{"formula": "non-crystalline GeSe2", "case": "one Cl2 molecule, at one cell's lowest site, centred 3.47 Å from the nearest atom of the undisturbed glass, closest contact Cl to Se 2.85 Å, at rest", "xc": "r²SCAN+rVV10", "remark": "a learned potential made the glass; for the intact gas, which may also react with the glass", "ω_harm of the guest (highest mode, fixed host) [cm⁻¹]": 370, "ω_harm of the guest (2nd highest mode, fixed host) [cm⁻¹]": 140, "harmonic vibrational frequency of the guest's 3rd highest mode with the glass atoms frozen [cm⁻¹]": 120, "4th highest harmonic normal-mode frequency of the gas species with the glass network fixed [cm⁻¹]": 90, "5th highest harmonic normal-mode frequency of the gas species with the glass network fixed [cm⁻¹]": 70, "6th highest harmonic normal-mode frequency of the gas species with the glass network fixed [cm⁻¹]": 50}